Calculated properties

1. antipolar o-ZrO$_2$ (010) film (Pbca, freestanding, 6 cation layers thick), indices based on a 10.1 × 5.3 × 5.1 Å unit cell, -3% in-plane biaxial strain, no adsorbates: r²SCAN+rVV10 (remark: not checked against measurements) bulk in-plane stress parallel to the 4.93 Å cell axis at the film's strain (negative if compressive) -11.51 GPa, σ$_{22}$ for bulk material strained to match the film (axis 2 in-plane and perpendicular to the 4.93 Å cell edge, tension positive) -10.67 GPa, magnitude of the in-plane shearing stress parallel to the cell's 4.93 Å side in a bulk crystal under identical strain 0.01 GPa, surface stress along the 4.93 Å cell edge (tensile positive) 1.13 N/m, surface stress perpendicular to the 4.93 Å cell edge (tensile positive) 0.63 N/m, unsigned shear surface stress along the cell's 4.93 Å side 0.04 N/m